Computed values

| compound | space group | system | method | remark | result |
|---|---|---|---|---|---|
| Si–Ge bond cleavage in SiH2(OH)-Ge(SiH3)3 (a cluster model of SiGe) by HF2⁻ in aqueous solution | - | 3 further explicit waters, etchant at 1 mol/L, associative path | PBE0-D3(BJ)/SMD//B3LYP-D4 | this method missed its lab check; rough, as its top isn't a saddle; ωB97M-V's barriers for Ge and SiGe are far above those from measured etch rates | ΔG‡(25 °C, largest rise from reactants or any earlier minimum) 45.2 kJ/mol; common logarithm of the transition-state theory (TST) rate per bond per second in 1 molar etchant at 25 °C 4.9 |
| surface step Al(CH3CH(CH2)CH3)(EtCp)* → Al(EtCp)* + CH3CH(CH2)CH3* on the Al/Ru-terminated RuAl(110) surface | - | - | rev-vdW-DF2 | - | d_TS(Al-C), breaking bond 2.48 Å; magnitude of the imaginary vibrational wavenumber at the saddle point, slab kept rigid 90 cm-1; total net Bader charge of the adsorbed species in the TS geometry 0.24 e; ZPE correction to the forward barrier 0.00 eV |
| gaseous RuH2Cl | - | name: chlorodihydridoruthenium | binary-encounter-Bethe (BEB) theory on G0W0 levels//ωB97X-D3(BJ) | not checked against measurements; a species has a lower, rearranged form | total EI cross section (70 eV) 11.2 Å²; total EI cross section (100 eV) 10.8 Å²; total EI cross section (200 eV) 8.48 Å²; total EI cross section (500 eV) 4.97 Å²; total EI cross section (1000 eV) 3.00 Å² |
| orthorhombic MoN (molybdenum mononitride) | Pnma | S_{i}, S takes a site of N and pushes that atom out, under 1 bar each of H2S and H2, if no compound forms | PBEsol on rescaled r²SCAN geometries | not checked against measurements; the defect's cell may have distorted, which slightly raises its energy; the small cell strains the interstitial, raising its energy | log10 of the equilibrium concentration of dissolved S in atoms per host atom at 100 °C -61.5; log10 of the equilibrium concentration of dissolved S in atoms per host atom at 400 °C -35.4; log10 of the equilibrium concentration of dissolved S in atoms per host atom at 800 °C -23.2 |
| the reaction SiCl2* → SiCl* + Cl* on Si-terminated Mo3Si(110) precovered with 14.8 F per nm² | - | 1.35 nm² cell | optB88-vdW//rev-vdW-DF2 | the same calculation in rev-vdW-DF2 missed its lab check on clean surfaces' barriers; the surface itself rearranges; the layer rearranges into a lower form than its reference; the layer has a lower arrangement that the search missed; the barrier may be too high, as the path starts above the reactants' lowest state; counts from the reactant's rearranged layer; the top may be too high, as its layer is in a higher form than the reactant's; may include a further rebuilding of the surface; only an estimate, as no saddle converged | E_a from the adsorbed reactant 1.29 eV |
| perovskite (BaTiO3)_8 cell with Zn occupying 1 and Nb occupying 2 of the Ti positions | - | lowest arrangement found, stress-free, space group Cm, pseudocubic axes a ≤ b ≤ c | DFT (PBEsol) | the same calculation in PBEsol on the r2SCAN+rVV10 structure missed its lab check | a-axis high-frequency permittivity ε_∞ 5.73; electronic dielectric constant ε_∞ along b 5.66; high-frequency dielectric constant along c 5.66 |
| GaN(10-10), with one NH2 on each top Ga and one H on each top N, after replacing 4.1 NH2 per nm² by Cl | - | reaction NH2(surface) + 1/2 Cl2(g) → Cl(surface) + 1/2 N2(g) + H2(g), 0.99 nm² cell | RPBE//r²SCAN+rVV10 | not checked against measurements | average reaction energy from zero to this coverage -1.10 eV |
| α-cristobalite SiO2(101) with 4.9 single silanols per nm² | - | band of the symmetric Ru-C stretch of CH bonded to two C and Ru (one mode per cell) at the reacting site before the step O-Ru(C5H5)* + HCOOH → O-Ru(O2CH)* + CpH (earlier: RuCp2 binds at O-H and loses Cp as CpH), 1.6 nm² cell | r²SCAN+rVV10 | - | ⟨d⟩ of the stretching bonds 2.116 Å; Cartesian force constant of the bonded pair projected onto the bond axis 8.6 eV/Å² |
| transition state of the gas-phase ligand exchange Ti(CH3)2Cp2 + SiH3N(CH3)2 → Ti(N(CH3)2)(CH3)Cp2 + SiH3CH3 | - | singlet path | ωB97X-D3(BJ) | - | distance between the Ti and C atoms of the bond being broken 2.67 Å; Ti-C Mayer bond order (breaking bond) 0.47; distance between the Si and N atoms of the bond being broken 1.84 Å; Si-N Mayer bond order (breaking bond) 0.75; incipient Ti–N bond distance 2.36 Å; MBO(Ti···N) for the bond being formed 0.37 |
| gas-phase abstraction W((CH3)3CN)2(N(CH3)2)2 + OH → W(CH3C(CH2)(CH3)N)((CH3)3CN)(N(CH3)2)2 + H2O | - | - | transition-state theory with Eckart tunneling on PW6B95-D3(BJ)//ωB97X-D3(BJ) | not checked against measurements; overstated, as the saddle lies below the reactants | base-10 logarithm of the limiting high-pressure rate constant k_∞ in cm³ molecule⁻¹ s⁻¹ at 100 °C -11.1; base-10 logarithm of the limiting high-pressure rate constant k_∞ in cm³ molecule⁻¹ s⁻¹ at 200 °C -11.6; base-10 logarithm of the limiting high-pressure rate constant k_∞ in cm³ molecule⁻¹ s⁻¹ at 300 °C -11.9; base-10 logarithm of the limiting high-pressure rate constant k_∞ in cm³ molecule⁻¹ s⁻¹ at 400 °C -12.0 |
| aqueous cleavage of the Si-O bond of Si(CH3)2-O in the ring Si(CH3)2O(SiH2O)3 (a cluster model of a low-k organosilicate) by water | - | 3 further explicit waters, in pure water, an alternative to the lowest path found, associative path | LC-ωPBE-D3(BJ)/SMD//B3LYP-D4 | this method missed its lab check | ΔG‡(25 °C, largest rise from reactants or any earlier minimum) 138.6 kJ/mol |
| β-Si3N4(0001) with 6.0 NH2 and 6.0 NH per nm² | - | gain peak (mostly the scissor of NH2 bonded to Hf) in the infrared difference spectrum (after less before, reacting groups only, field normal to the surface, 20 cm-1 line width) of the step N-H* + N-Hf(NH2)3* → (N)2Hf(NH2)2* + NH3 (earlier: HfCl4 binds at N-H and loses Cl as HCl, then NH3 replaces the grafted group's Cl with NH2, releasing HCl (three times)), 1.5 nm² cell | r²SCAN+rVV10 | not checked against measurements; the product may have lower forms | IR band strength gained per cell, quoted for a single line with the same peak height 78 km/mol |
| gaseous CuCl(vtms) | - | name: chloro(vinyltrimethylsilane)copper | G0W0@ωB97X-D3(BJ)//ωB97X-D3(BJ) | not checked against measurements | ionization energy of occupied level 1, counted from the highest, degenerate levels grouped 9.4 eV; ionization energy of occupied level 2, counted from the highest, degenerate levels grouped 9.5 eV; ionization energy of occupied level 3, counted from the highest, degenerate levels grouped 9.5 eV; ionization energy of occupied level 4, counted from the highest, degenerate levels grouped 10.5 eV; ionization energy of occupied level 5, counted from the highest, degenerate levels grouped 10.7 eV; ionization energy of occupied level 6, counted from the highest, degenerate levels grouped 10.8 eV |
| Zn substituting for Ti at the (131) twin boundary in C54 TiSi2 | - | one solute atom per 0.73 nm², with a the shortest axis and c the longest | DFT (PBEsol) | not checked against measurements | ΔE_seg for the lowest-energy segregation site, bulk TiSi2 substitutional reference (negative = attractive) -0.67 eV |
| bond scission of adsorbed SiHBr2 that gives SiBr2* and H* on tungsten (110) | - | - | r²SCAN+rVV10//rev-vdW-DF2 | the same calculation in rev-vdW-DF2 missed its lab check; a reactant or product has no intact minimum; further bonds break past the saddle | E_a from the adsorbed reactant 0.12 eV |
| hydroxylated α-Al2O3(0001), with 5.1 terminal OH and 5.1 bridging OH per nm² | - | surface O atom (bonded to H and Al, and to Hf of the adsorbate; level with the adsorbate-free surface's top heavy atom; one of 2 alike) beside intact adsorbed HfCl4, coverage 0.73 per nm² | HSE06 ΔSCF on r²SCAN+rVV10 geometries | its lab check passed, but had no case like this; a bond of the surface opens | binding energy E_b of the oxygen 1s level with respect to the vacuum level of the surface without adsorbates (calibrated to one measured line) 538.49 eV; O 1s relative binding energy (substrate line set to zero) 2.00 eV |
| isolated Pt adatom at a close-packed step edge of Ag(100) | - | - | transition-state theory on RPBE with r²SCAN+rVV10's prefactor | the same calculation in r2SCAN+rVV10 missed its lab check on barriers; the adatom is metastable, as it's lower once it enters or rearranges the surface | edge-diffusion jump rate per path along the base of the step at 25 °C 13000 s⁻¹; edge-diffusion jump rate per path along the base of the step at 100 °C 600000 s⁻¹; edge-diffusion jump rate per path along the base of the step at 250 °C 4.9e+07 s⁻¹; edge-diffusion jump rate per path along the base of the step at 400 °C 5.5e+08 s⁻¹ |
| polar o-phase (Pca21) HfO2 (101) film with 8 layers of metal ions and vacuum on both sides | - | polar axis c, with 3 × (O added as a peroxide) on each face per 36 Å² cell | r²SCAN+rVV10 | not checked against measurements; the k-mesh can miss a band edge | χ (bulk CBM, P⁺ surface) 2.28 eV |
| Ir(111), with a quarter layer of O in fcc hollows (2×2) | - | band of the antisymmetric Ru-C stretch of CH bonded to two C and Ru (4 modes per cell) at the reacting site after the step RuCp2 → C10H9Ru* + H* (RuCp2 dissociates at a C-H bond of a ring), 1.0 nm² cell | r²SCAN+rVV10 | such values missed their lab check in r2SCAN+rVV10; the product may have lower forms | lowest harmonic frequency in the band 382 cm-1; harmonic wavenumber of the highest mode in the band 406 cm-1 |
| bare Co(0001) | - | band of the bend of CH bonded to two C and two Co (mixed with the bend of NH bonded to C and two Co; bend of CH bonded to two C; the higher in wavenumber of 2 such; one mode per cell) at the reacting site after the step aniline → NHPh* + H* (aniline dissociates at a bond to H), 0.8 nm² cell | rev-vdW-DF2 | not checked against measurements; the product may have lower forms | infrared intensity per cell for polarization perpendicular to the surface 0.0 km/mol |
| Al/Nb co-doped orthorhombic Pbcn HfO2 with 6.25% Al and 6.25% Nb on the cation sites | - | clamped to the polar phase's (001) plane at 0% biaxial strain, in its own lowest orientation, one quasi-random Hf28Al2Nb2O64 cell | r²SCAN+rVV10 | not checked against measurements | relative energy (polar Pca2_1 film = 0) 57.3 meV per formula unit |
| cubic yttrium sesquioxide | - | Si_{Y}–V_{O} complex, charge +2, spin 1/2, on the Y site with 6 O at a mean 2.28 Å, about C1 symmetry, nucleus: Si with 4 O at 1.68 to 1.69 Å, part of the defect, 3.74 Å from the atom with the most spin | r²SCAN on HSE06 geometries | the isotropic part lacks core polarization | isotropic hyperfine constant a(²⁹Si) 2.22 MHz; ²⁹Si anisotropic HFCC A_aniso (A∥ = A_iso + 2A_aniso) -0.30 MHz |
| Al(CH3)2(ads) on (Al,Ni)-terminated NiAl(110) with PF3(ads) already present at 3.2 nm⁻² | - | 0.94 nm² cell | rev-vdW-DF2 | - | smallest bond length between Al of the adsorbate and Ni of the surface 2.46 Å; minimum Al(ads)-Al(surf) bond distance 2.90 Å; maximum Al–C bond distance in the adsorbate 1.98 Å; maximum C–H bond distance in the adsorbate 1.10 Å |
| pristine (10-10) face of AlN | - | ordered monolayer of the alcohol C10H5F17O (R-OH → RO* + H*, R = 1H,1H,2H,2H-perfluorodecyl, H* on a surface anion), 2.16 molecules per nm², 1 per cell | rev-vdW-DF2 | not checked against measurements | reaction energy per molecule relative to the uncoated surface and gas-phase molecules (negative = favorable) -3.94 eV; grafting energy per unit area from the vapour onto the ungrafted surface (negative = favourable) -8.5 eV/nm² |